1. SrCu2O2 [I41/amd, #141], (001)-plane biaxial strain: -1%: r²SCAN atomic volume 14.5 A^3/atom
2. Ag2HgGeS4 [I-42m, #121]: r2SCANh calculated min. direct gap 1.174 eV
3. C8H18N2Se4 [C2/m]: r2SCAN+D3(BJ)-ATM atomic volume 11.8 A^3/atom
4. urea (CH4N2O) [P-421m]: HSE06+D3 conduction-band effective mass 0.78 m₀